| Crystal | System | Theory | Remark | Result |
|---|---|---|---|---|
| clean TiN(100) surface | ordered monolayer of the sulfonic acid C8H18O3S (R-SO3H → RSO3* + ½ H2, R = octyl), molecules packed at 3.74 per nm², 1 to a cell | rev-vdW-DF2 | not checked against measurements | energy of reaction per attached molecule starting from the unfunctionalised substrate and the gas (negative if downhill) -3.15 eV; SAM formation energy per area vs the unfunctionalized surface and gas-phase precursor (favorable when negative) -11.8 eV/nm²; φ (uncoated substrate) 3.20 eV |
| clean GaN(10-10) surface | ordered monolayer of the phosphonic acid C12H24F3O3P (R-PO(OH)2 → RPO3H* + H*, R = 12,12,12-trifluorododecyl, H* on a surface anion), molecules packed at 4.06 per nm², 2 to a cell | r²SCAN+rVV10 on rev-vdW-DF2 geometries | not checked against measurements; protons moved, so the layer isn't quite the equation's product | energy of reaction per attached molecule starting from the unfunctionalised substrate and the gas (negative if downhill) -5.54 eV |
| hydroxylated wurtzite ZnO(0001), with 5.6 bridging OH per nm² | ordered monolayer of the silanetriol C6H8O3Si (O-H* + R-Si(OH)3 → O-Si(OH)2R* + H2O, R = phenyl), molecules packed at 3.7 per nm², 2 to a cell | optB88-vdW on rev-vdW-DF2 geometries | not checked against measurements; the polar slab has an unscreened field; the silanes aren't cross-linked; protons moved, so the layer isn't quite the equation's product; includes a rearrangement of the surface | energy of reaction per attached molecule starting from the unfunctionalised substrate and the gas (negative if downhill) -2.04 eV |
| clean RuAl(110) surface | ordered monolayer of the thiol C12H10S (R-SH → RS* + ½ H2, R = biphenyl-4-yl), molecules packed at 3.19 per nm², 2 to a cell | BEEF-vdW on rev-vdW-DF2 geometries | not checked against measurements; r2SCAN+rVV10's magnetism here may be an artefact; a ring has leant over, and binds through its carbons | energy of reaction per attached molecule starting from the unfunctionalised substrate and the gas (negative if downhill) -2.04 eV |